DFT results

1. Co4 Ga1 Hf1 in F-43m: r2SCAN meta-GGA ΔE<sub>f</sub> -0.2 eV atom⁻¹
2. Er1 F5 Sr1 in C2/c: r2SCAN meta-GGA ΔE<sub>f</sub> -4.4 eV atom⁻¹
3. Y5Rh19P12 in P-62m: r2SCAN meta-GGA ΔE<sub>f</sub> -1.1 eV atom⁻¹
4. Ag2 Al2 Au7 in Imm2: r2SCAN meta-GGA ΔE<sub>f</sub> -0.2 eV atom⁻¹
5. Ca4 Nb2 O9 in P2<sub>1</sub>/c: r2SCAN meta-GGA ΔE<sub>f</sub> -3.2 eV atom⁻¹
6. Ir3 Ru1 Si4 Th2 in P-4m2: r2SCAN meta-GGA ΔE<sub>f</sub> -1.1 eV atom⁻¹
7. Mn2 Ta1 V1 in Pmma: r2SCAN meta-GGA ΔE<sub>f</sub> -0.1 eV atom⁻¹
8. F6 In1 Rh1 in C2/m: r²SCAN+rVV10 ΔE<sub>f</sub> -2.3 eV atom⁻¹
9. C<sub>20</sub>H<sub>14</sub>F<sub>4</sub>I<sub>2</sub>N<sub>2</sub>O<sub>4</sub> in P-1: r²SCAN+rVV10 ΔE<sub>f</sub> -0.3 eV atom⁻¹
10. B1 Ca1 Co2 Ga2 in P4/mmm: r2SCAN meta-GGA ΔE<sub>f</sub> -0.3 eV atom⁻¹
11. Ga2 La1 Pd1 Pt1 in P4/nmm: r2SCAN meta-GGA ΔE<sub>f</sub> -1.0 eV atom⁻¹
12. As1 Co1 Fe1 in F-43m: r2SCAN meta-GGA ΔE<sub>f</sub> -0.1 eV atom⁻¹
13. Ge1 Ir1 La4 in C2/c: r2SCAN meta-GGA ΔE<sub>f</sub> -0.7 eV atom⁻¹
14. TiSn2V3(PO4)6 in P1: r²SCAN+U ΔE<sub>f</sub> -2.5 eV atom⁻¹
15. B1 N1 U1 in Cmcm: r2SCAN meta-GGA ΔE<sub>f</sub> -1.2 eV atom⁻¹
16. Ba5AuO in C2/c: r2SCAN meta-GGA ΔE<sub>f</sub> -1.0 eV atom⁻¹
17. PbP2O7 in P21: r2SCAN meta-GGA ΔE<sub>f</sub> -1.9 eV atom⁻¹
18. O6 Pa1 Ti2 in P-31m: r2SCAN meta-GGA ΔE<sub>f</sub> -3.5 eV atom⁻¹
19. C<sub>6</sub>H<sub>4</sub>CdN<sub>6</sub>O<sub>8</sub>Pb<sub>2</sub> in C2/c: r²SCAN+rVV10 ΔE<sub>f</sub> -0.9 eV atom⁻¹
20. C13H18N4O3S in P-1: r²SCAN+rVV10 ΔE<sub>f</sub> -0.2 eV atom⁻¹
21. Ge1 Ni2 P1 in Pbcm: r2SCAN meta-GGA ΔE<sub>f</sub> -0.4 eV atom⁻¹
22. F10 Pa1 Rb4 in C2/m: r2SCAN meta-GGA ΔE<sub>f</sub> -3.3 eV atom⁻¹
23. C<sub>4</sub>H<sub>6</sub>HgN<sub>8</sub>S<sub>2</sub> in P2<sub>1</sub>/c: r²SCAN+rVV10 ΔE<sub>f</sub> 0.1 eV atom⁻¹
24. ordered RbI<sub>0.2</sub>Br<sub>0.8</sub> in Immm: r²SCAN+rVV10 ΔE<sub>f</sub> -1.9 eV atom⁻¹
25. ordered Ba<sub>0.5</sub>Ca<sub>0.5</sub>Ga<sub>2</sub> in Imm2: r2SCAN meta-GGA ΔE<sub>f</sub> -0.5 eV atom⁻¹
26. Ni1 Pt1 Rh2 in I-4m2: r2SCAN meta-GGA ΔE<sub>f</sub> 0.0 eV atom⁻¹
27. Au5 Bi1 Mg4 in P4/mmm: r2SCAN meta-GGA ΔE<sub>f</sub> -0.5 eV atom⁻¹
28. Hf1 Mn1 V1 in Amm2: r2SCAN meta-GGA ΔE<sub>f</sub> -0.1 eV atom⁻¹
29. As1 N1 Zr2 in P6<sub>3</sub>/mmc: r2SCAN meta-GGA ΔE<sub>f</sub> -1.5 eV atom⁻¹
30. Ga4 Ir1 Rh2 in Cmmm: r2SCAN meta-GGA ΔE<sub>f</sub> -0.6 eV atom⁻¹
31. Pd3 Zr5 in Pmmm: r2SCAN meta-GGA ΔE<sub>f</sub> -0.5 eV atom⁻¹
32. Y2NiAuGa4 in Amm2: r2SCAN meta-GGA ΔE<sub>f</sub> -0.7 eV atom⁻¹